Computed values

Au$_3$Cu$_2$ (space group I4/mmm) by r2SCAN+D3(BJ)+SOC => density of states within about 0.2 eV of the Fermi level 0.302 states/eV per atom
MoCoGa (space group I4mm) by r2SCAN+rVV10 => density of states within about 0.2 eV of the Fermi level 0.559 states/eV per atom, mean Fermi velocity 3.837 10⁵ m/s, spin polarisation near the Fermi level 3.04 %, largest spin moment on one atom 0.939 μB
Ag$_2$In$_5$Sn(010) surface (space group Cm), slab thickness = 4.8 Å by PBEsol (remark: doubtful) => density of states within about 0.2 eV of the Fermi level 0.400 states/eV per atom
Y$_3$Au$_4$Ga$_2$ (space group C2/m) by HSE12s => density of states within about 0.2 eV of the Fermi level 0.421 states/eV per atom
Au4Zn (space group R-3m), (10-11) surface, 7.5 Å film by HSE06 => density of states within about 0.2 eV of the Fermi level 0.287 states/eV per atom
IrRhZnSi (space group F-43m) by HSEsol => density of states within about 0.2 eV of the Fermi level 0.291 states/eV per atom, mean Fermi velocity 5.305 10⁵ m/s
MgSc$_3$Ni$_2$ (space group P4/mmm) by PBEsol => density of states within about 0.2 eV of the Fermi level 0.751 states/eV per atom
HfAsP (space group P4/nmm), (100) surface, 10.7 Å film by HISS (remark: doubtful) => density of states within about 0.2 eV of the Fermi level 0.312 states/eV per atom
Ta5Mo3 (space group C2/m), (010) surface, 8.0 Å film by r2SCAN => density of states within about 0.2 eV of the Fermi level 0.918 states/eV per atom
NbMo$_2$ (space group I4/mmm) by optPBE-vdW => density of states within about 0.2 eV of the Fermi level 0.502 states/eV per atom, mean Fermi velocity 7.465 10⁵ m/s, shear modulus (Hill average) 95.57 GPa, Young's modulus (Hill average) 251.5 GPa, elastic constant C11 401.9 GPa, elastic constant C12 142.2 GPa
MoRuAl(110) surface (space group I4mm), slab thickness = 10.4 Å by BEEF-vdW => density of states within about 0.2 eV of the Fermi level 0.616 states/eV per atom
ZrMo$_4$ (space group I4/m) by HSE06 => density of states within about 0.2 eV of the Fermi level 0.446 states/eV per atom